First-principles data

crystal	symmetry	system	method	remark	result	experiment
NaPbLaSn(P2S6)2	P1	-	DFT-r2SCAN	-	energy of formation -0.81 eV/atom	-
Nb3VO6	C2221	-	r2SCAN+U	-	density 6.15 g/cm³; energy above competing phases 14 meV/atom; states at Fermi level 0.06 per eV per atom	-
Al2GeO5	C2/c	-	DFT-r2SCAN	-	density 4.76 g/cm³; energy above competing phases 29 meV/atom; cohesive energy 5.89 eV/atom	-
Nb2Mo	I4/mmm	spin-orbit: if heavy	isotropic Eliashberg theory in r2SCAN	-	superconducting temperature by isotropic Eliashberg theory 2.4 K	-
HgGe4Te5	P3m1	-	r2SCAN+rVV10	-	theoretical band gap 0.61 eV	-
Bi2O3	Fd-3m	-	r2SCAN+rVV10	-	density 8.85 g/cm³; cohesive energy 4.03 eV/atom	Bi2O3 (P21/c): cohesive energy 1735.6 kJ/mol (298 K, enthalpy of atomisation at 298.15 K); Bi2O3 (phase not stated): density 9.044 g/cm³ (from fused basic nitrate)
BaHgCdSb2	Pnma	temperature: 300	Boltzmann equation in r2SCAN+rVV10	-	mean lattice thermal conductivity at 300 K by the Boltzmann equation in r2SCAN 0.52 W/(m K); lattice thermal conductivity in its worst direction at 300 K by the Boltzmann equation in r2SCAN 0.33 W/(m K); ratio of the best direction's lattice thermal conductivity to the worst's at 300 K by the Boltzmann equation in r2SCAN 2.17; mean width of the phonons, as a share of their frequency, at 300 K by the Boltzmann equation in r2SCAN 4.73 %; share of the lattice thermal conductivity that is tunnelling between modes at 300 K by the Boltzmann equation in r2SCAN 22.09 %	-
MnRh2O4	Fd-3m	(111) surface	r2SCAN+U	-	surface energy 1.63 J/m2	-
YTh2As2Se	Immm	spin-orbit: if heavy	the bands' velocities (r2SCAN, with PBEsol's spin-orbit correction)	-	plasma energy in r2SCAN, with any correction for spin-orbit coupling 4.80 eV	-
Li6VSe4Br3	R3	-	DFT-r2SCAN	-	shear modulus 8 GPa; Young's modulus 23 GPa	-
TbY3O6	Ia-3	-	DFT-HSE06	4f levels left out	theoretical least direct gap 5.64 eV; theoretical band gap with spin-orbit coupling 5.60 eV	-
Hf2CN	P4/mmm	-	RPA on RPBE's orbitals, for r2SCAN's lowest face	-	surface energy by the RPA 1.95 J/m²	-
NiHf3Se6	P63cm	(10-13) surface, spin-unpolarized	r2SCAN+rVV10	may be polar	surface energy 0.72 J/m2	-
Pb2Ga4SiO10	Fdd2	-	DFT-r2SCAN	-	volume 16.4 Å³/atom	-
weberite-type Y3TaO7	C2221	temperature: 300	DFT-HSE06	-	lattice thermal conductivity in its best direction at 300 K by the Boltzmann equation in HSE06 4.01 W/(m K); mean lattice thermal conductivity with one isotope of each element at 300 K by the Boltzmann equation in HSE06 3.02 W/(m K); share of the heat-carrying phonons' scattering that is by four-phonon collisions at 300 K by the Boltzmann equation in HSE06 10.0 %; free path beyond which half of the heat is carried at 300 K by the Boltzmann equation in HSE06 26.4 nm; lattice thermal conductivity along a at 300 K by the Boltzmann equation in HSE06 2.61 W/(m K); lattice thermal conductivity along b at 300 K by the Boltzmann equation in HSE06 2.44 W/(m K)	-
LiInO2	Pna21	-	DFT-r2SCAN	without LO-TO splitting	top optical phonon 623 cm-1	-